According to rev-vdW-DF2, the surface reaction IrCl3(ads) + B(ads) → IrCl2(ads) + BCl(ads) on Ir(111) bearing 21.3 preadsorbed B per nm² (A = 1.03 nm²) (remark: this method missed its lab check on clean surfaces' barriers; the surface itself rearranges; it may split as it lands; the saddle has no imaginary mode on a rigid slab; the layer rearranges into a higher form than its reference, and a lower one may exist; the search may have missed a lower arrangement of the layer; the barrier may be too low, as DFT didn't follow the whole path) has an activation barrier from the separately adsorbed reactants of 0.38 eV.
At the ωB97X-D3(BJ) level, the transition state of the gas-phase ligand exchange TaH3Cp2 + AlCl3 → TaH2Cp2Cl + AlHCl2 (reaction path with 2S+1 = 1) shows a Al-H distance (forming bond) of 1.60 Å and a Al-H Mayer bond order (forming bond) of 0.61.
At the PBEsol on r2SCAN geometries level, K diffusion by exchange with a vacancy in Cu in No. 225 (substituting for Cu, as a complex with a vacant Cu site) (remark: not checked against measurements) shows a migration barrier (in all three dimensions) of 1.23 eV, a top of the highest hop in which the guest moves (above the lowest guest-vacancy pair) of 1.23 eV and a solute-vacancy binding energy (positive if they attract) of 1.12 eV.
According to r2SCAN+rVV10, the reaction Si-H + H2 → Si-H + H2 of one molecule with one Si-H bond in silicon-rich hydrogenated amorphous silicon nitride (SiN:H) with 13% H (modelled as Si52N56H16) (at one 1.49 Å bond picked for a low transition state, with the attacked Si bonded to 1 H, 2 N and 1 Si, and the leaving H to 1 Si, with the molecule beside it, before it reacts) (remark: the glass is a bond-switching model) has a Bader charge of the attacked Si of 2.37 e, a Bader charge of the leaving H of -0.65 e, a Bader charge of the molecule's attacking H of 0.01 e and a Bader charge of the transferred H of -0.02 e.
According to r²SCAN, Fe migration by the vacancy mechanism in MoP in P-6m2 (on Mo's site, paired with a vacancy of Mo) has a Bader charge of Fe (in the lowest state) of 0.62 e, a magnetic moment of Fe (in the lowest state) of 2.26 μB, a relaxation volume (in the lowest state) of -5.1 Å³ and a shortest Fe-P distance (in the lowest state) of 2.40 Å.
At the LAK with a full core hole on r2SCAN geometries level, an O atom (neighbours Zn at 1.89 Å (which has 5 O), Ga at 1.92 Å (4 O), Zn at 1.97 Å (4 O), In at 2.45 Å (6 O); 3.93 Å from the defect) at an O vacancy (charge +2; the missing O was bonded to 2 In, 1 Ga and 1 Zn; nearest metals In at 2.2 Å, Ga at 2.3 Å, In at 2.3 Å, Zn at 2.9 Å and Zn at 3.4 Å) in amorphous mixed oxide of indium, gallium and zinc in the atomic proportions 2:1:3 (remark: such values missed their lab check; a learned potential made the glass; includes a lasting rearrangement of the glass) shows a shift of the onset of the O K-edge absorption (relative to the same atom without the defect) of -0.04 eV and a shift of the centroid of the O K-edge absorption (relative to the same atom without the defect) of 0.13 eV.
At the LAK on r2SCAN geometries level, an In atom (bonded to 4 O; to 5 O without the defect; 2.71 Å from the defect) at an O vacancy (charge +2; the missing O was bonded to 4 In; nearest metals In at 2.6 Å, In at 2.7 Å, In at 2.7 Å, In at 2.8 Å and Zn at 3.4 Å) in amorphous In-Zn oxide (In:Zn = 1:1) (remark: such values missed their lab check, which had only other elements; a learned potential made the glass; includes a lasting rearrangement of the glass) shows a quadrupole coupling C_Q of ¹¹⁵In of -181 MHz.
According to PBEsol on HSE06 geometries, a substitutional Ca impurity at the Al site adjacent to a substitutional Zr impurity at the Al site in AlN (charge -1, spin 1/2, about Cs symmetry, nucleus: Zr with 5 N at 2.07 to 2.73 Å, part of the defect and with the most spin) (remark: hardly checked against measurements for such a metal; the orbital term is left out, and may be large; the isotropic part lacks core polarization) has an axial ⁹¹Zr hyperfine coupling b (A∥ = a + 2b) of -11.6 MHz.
According to r2SCAN+rVV10, interstitial H near the interface of amorphous SiO2 on monolayer MoS2 (0.4 Å into the monolayer MoS2 from interface 1, bonded to 1 O at charge +1, bonded to 1 S at charge -1) (remark: one site in one model; includes a wider rearrangement of the stack; its depth differs with its charge; the same calculation in HSE06 missed its lab check) has a transition level above valence band of monolayer MoS2 (+1/0) of 1.49 eV.
At the rev-vdW-DF2 level, CH3C(CH2)NCH adsorbed on Ni/Si-terminated NiSi(010) (axes b < a < c) (remark: this method missed its lab check) shows a formation energy (against CH4(g), NH3(g) and H2(g)) of 3.07 eV.
At the optB86b-vdW on r2SCAN geometries level, Nb solute in IrSi in No. 62 (Δμ_i ≤ 0 and vacancy E_f ≥ 0 as the only bounds on the rich limits, no limits from other compounds) (remark: the same calculation in r2SCAN missed its lab check; this route is in doubt) shows an equilibrium activation energy of diffusion by Ir vacancies, from its most stable site (Ir-rich) of 5.02 eV and an equilibrium activation energy of diffusion by Ir vacancies, from its most stable site (Si-rich) of 3.04 eV.
According to r²SCAN, an In atom (with a share of the trapped electrons; neighbours O at 2.18, 2.21, 2.23 and 2.32 Å; nearest metal In at 3.19 Å; 1.69 Å from the defect) at an O vacancy (charge 0; the missing O was bonded to 3 In; nearest metals In at 1.7 Å, In at 2.0 Å, In at 2.3 Å, Ga at 3.0 Å and Ga at 3.5 Å) in amorphous In-Ga-Zn oxide (In:Ga:Zn = 3:2:1) (remark: a learned potential made the glass) has a gain of s electrons in the atom's sphere (relative to the same atom without the defect) of 0.14.
At the DD-PBE0 on HSE06 geometries level, a substitutional Si impurity at the Al site adjacent to a substitutional Zr impurity at the Al site in α-Al2O3 (charge -1, spin 1/2, about C1 symmetry, nucleus: O with 2 Al at 1.71 to 1.75 Å and 1 Zr at 2.11 Å, 2.11 Å from the atom with the most spin) (remark: this charge is never the stable one) shows an isotropic ¹⁷O hyperfine coupling a of -4.73 MHz, an axial ¹⁷O hyperfine coupling b (A∥ = a + 2b) of -7.01 MHz, a quadrupole coupling eQVzz/h of ¹⁷O of -3.23 MHz and a net spin on the atom (in its Voronoi cell) of 0.069 electrons.
According to r2SCAN+rVV10, the band of the O-H stretch of hydrogen-bonded OH bonded to Hf and Si (one mode per cell) at the reacting site before the step O-HfCl3* + MeOH → O-HfCl2(OMe)* + HCl (earlier: HfCl4 binds at O-H and loses Cl as HCl) on α-cristobalite SiO2(101) with 4.9 single silanols per nm² (1.6 nm² cell) has a mean length of the stretching bonds of 0.978 Å, a Cartesian force constant between the bond's two atoms (along the bond) of 42.9 eV/Å² and a hydrogen-bond length from H to O of 2.15 Å.
According to r²SCAN, a native C interstitial adjacent to H in an interstitial position in diamond (C) (N↑ − N↓ equivalent to 0 μB at q = +1 and 1 μB at q = 0) (remark: such barriers missed their lab check, and real ones can be far lower) has a classical capture barrier from the configuration-coordinate curves (hole capture at charge 0) of 0.64 eV and a Marcus capture barrier (hole capture at charge 0) of 0.52 eV.
At the DD-RSH-CAM level, K in an interstitial position in trigonal Te shows a distance from the K atom to its nearest neighbour, Te (charge +1) of 3.11 Å.
At the r2SCAN on r2SCAN+rVV10 geometries level, the reaction Ga-O + H2O → Ga-OH + H-O of one molecule with one Ga-O bond in amorphous InGaZnO4 (at one 1.84 Å bond picked as typical, with the attacked Ga bonded to 4 O, and the leaving O to 2 Ga and 1 Zn at angles of 118° and 122° to the bond) (remark: barely checked against measurements; a learned potential made the glass; other bonds change too; probably about 0.2 eV too low, to judge by coupled cluster on molecules; the search is unsure in glasses with a metal; the attacked bond doesn't fully break; includes a lasting rearrangement of the glass) shows a transition-state energy (relative to the free gas and the empty glass) of 1.62 eV.
At the rev-vdW-DF2 level, Mo(cyclo[CCHCHCHCH]) adsorbate on the Si-terminated Mo5Si3(110) slab (remark: this method missed its lab check) shows a formation energy (against Mo(s), CH4(g) and H2(g)) of 5.33 eV.
At the r2SCAN+rVV10 level, the reaction H2(g) + Cl* → H* + HCl(g) (exchange with a surface group; the molecule's H atom bonds to the surface group's Cl atom, and the rest of the molecule stays on the surface) at a surface Al atom on otherwise bare AlSb(110) (Sb-H at a neighbouring site, 1.61 nm² periodic surface cell) (remark: not checked against measurements) shows a reaction energy (from the separated reactants to the separated products) of 1.58 eV.
At the ωB97M-V//ωB97X-D3(BJ) level, the gas-phase dissociation TiCl3(dmp)⁻ → TiCl2(dmp)⁻ + Cl (dmp: 3-dimethylaminopropyl) (remark: not checked against measurements) shows a dissociation energy at 0 K of 4.79 eV.
According to r²SCAN, a substitutional vanadium impurity at the Si site adjacent to a C-site vacancy in 4H-SiC (most stable configuration of each charge state) (remark: not checked against measurements) has a lowest principal value of the elastic dipole (positive if it expands the crystal) (charge -1, Fermi level at the valence band top) of -14.1 eV, a middle principal value of the elastic dipole (positive if it expands the crystal) (charge -1, Fermi level at the valence band top) of 4.9 eV and a highest principal value of the elastic dipole (positive if it expands the crystal) (charge -1, Fermi level at the valence band top) of 4.9 eV.
At the HSE level, F on O's site in a stack of monoclinic HfO2(001) between Ti3AlC(001) electrodes (5.4 Å from the electrode's outer plane at interface 1, in the monoclinic HfO2, at a site bonded to 3 Hf, 7.5×10¹³ per cm²) (remark: one site in one model; run without spin; not checked against measurements) shows a formation energy at the electrode's Fermi level (against F2 molecules and O2 molecules) of 0.94 eV.
At the optB88-vdW//rev-vdW-DF2 level, TaF5 adsorbed on Si-terminated TaSi2(10-12) precovered with 6.5 CH3 per nm² (1.53 nm² cell) (remark: the same calculation in rev-vdW-DF2 missed its lab check on clean surfaces; the surface itself rearranges) shows an adsorption energy (negative if bound) of -0.59 eV.
At the r²SCAN level, a substitutional Fe impurity at the Ga site adjacent to a substitutional P impurity at the N site in GaN (charge 0, C3v symmetry, local vibrational mode: the highest of 2, 2-fold degenerate, in a phonon gap) shows a share of the mode's kinetic energy (on the defect's P) of 0.74, a share of the mode's kinetic energy (on a Ga 2.21 Å from the defect's P, the highest in share of 3 such) of 0.08, a share of the mode's kinetic energy (on a Ga 2.21 Å from the defect's P, the 2nd highest in share of 3 such) of 0.08 and a share of the mode's kinetic energy (on a Ga 2.21 Å from the defect's P, the 3rd highest in share of 3 such) of 0.08.